Calculated properties

| Formula | Symmetry | System | Functional | Remark | Result |
|---|---|---|---|---|---|
| rutile TiO2 | #136 | substitutional Hg impurity at the Ti site (Hg_Ti), charge -1, spin 1/2, about Ci symmetry, nucleus: Ti with 6 O at 1.91 to 1.99 Å, 3.56 Å from the atom with the most spin, mean of 2 alike | PBEsol on HSE06 geometries | this charge is never the stable one | isotropic hyperfine parameter a for ⁴⁷Ti 0.06 MHz; A_dip(⁴⁷Ti) (A∥ = A_iso + 2A_dip) -0.32 MHz; quadrupole coupling constant eQV_zz/h for titanium-47 -12.2 MHz; Voronoi atomic spin population ρ 0.005 electrons |
| initially clean Al(111) surface with Cl at a coverage of 7.3 × 10¹⁴ cm⁻² | - | recoil ejection of AlCl2 from the surface, kick along the outward normal to the group AlCl2 as a whole, which has 2 Al-Cl bonds to the surface and whose Al lies 2.07 Å below the highest atom, 0.83 nm² cell at 0 K | r²SCAN+rVV10 on r²SCAN geometries | the same calculation in r2SCAN missed its lab check on differences between elements' cohesive energies | E_removal (neutral AlCl2 to infinite separation, unrelaxed) 4.44 eV |
| non-crystalline In-Zn oxide of metal composition In:Zn = 1:3 | - | O atom (bonded to 2 In and 2 Zn; 3.74 Å from the defect) at interstitial H (charge -1; as H on metal; nearest metals Zn at 1.6 Å, Zn at 1.7 Å, Zn at 2.0 Å, Zn at 2.6 Å and Zn at 3.4 Å) | LAK on r²SCAN geometries | such values missed their lab check; a learned potential made the glass; usually not the lowest form at this charge | NQCC C_Q for ¹⁷O 2.00 MHz |
| initially bare rutile SnO2(110), after replacing 0.8 O per nm² by S | - | reaction O(surface) + H2S(g) → S(surface) + H2O(g), 1.29 nm² cell | r²SCAN+rVV10 | not checked against measurements; sensitive to the slab's thickness | mean reaction energy between zero coverage and this coverage -0.70 eV |